{"formula": "ordered Mg0.25Hg0.25Zn0.5Se", "sg": "I-42m", "xc": "r²SCAN", "density [g/cm^3]": 5.54, "E_hull (compound itself excluded from the hull) [meV atom⁻¹]": 20, "cohesive energy of the solid [eV/atom]": 2.74}